Computed values

r²SCAN gives orthorhombic Cu₂CdSiSe₂Te₂ (space group Fmm2, no. 42) (remark: without LO-TO splitting) an ω_max(Γ) of 376 cm-1.
HSE predicts that tetragonal Ag₂BiGaSe₄ (space group I4̄, no. 82) (remark: without LO-TO splitting) has an ω_max(Γ) of 224 cm-1.
HSE predicts that hexagonal YAuSi (space group P6₃mc, no. 186) (remark: without LO-TO splitting) has an ω_max(Γ) of 305 cm-1.
GGA-PBEsol gives cubic LiLaPtSn (space group F4̄3m, no. 216) (remark: without LO-TO splitting) an ω_max(Γ) of 290 cm-1.
HSE gives tetragonal Li₄OBr₂ (space group I4/mmm, no. 139) (remark: without LO-TO splitting) an ω_max(Γ) of 534 cm-1.
r²SCAN+D3(BJ) gives tetragonal Mg₃Zn₂Se₅ (space group I4̄m2, no. 119) (remark: without LO-TO splitting) an ω_max(Γ) of 351 cm-1.
SevenNet-0+D3(BJ) (machine-learned potential) gives monoclinic RhAlI₆ (space group C2, no. 5) (remark: without LO-TO splitting) an ω_max(Γ) of 213 cm-1.
HSE gives monoclinic Ba₂Zn₃CdO₆ (space group C2, no. 5) (remark: without LO-TO splitting) an ω_max(Γ) of 592 cm-1.
PET-MAD-S 1.6+D3(BJ) (machine-learned potential) predicts that CdI2-type HfSe₂ (+0.8% uniaxial deformation along [11̄00]) (remark: without LO-TO splitting) has an ω_max(Γ) of 226 cm-1.
GGA-PBEsol gives tetragonal TaAgPtZn (space group I4̄m2, no. 119) (at the lattice parameters of TaRhPtZn) (remark: without LO-TO splitting) an ω_max(Γ) of 213 cm-1.
GGA-PBEsol predicts that monoclinic Ca₂N₂H (space group C2/c, no. 15) (at the lattice parameters of Ba₂N₂H) (remark: without LO-TO splitting) has an ω_max(Γ) of 1211 cm-1.
r²SCAN gives tetragonal Mg₄PdIn (space group I422, no. 97) (remark: without LO-TO splitting) an ω_max(Γ) of 270 cm-1.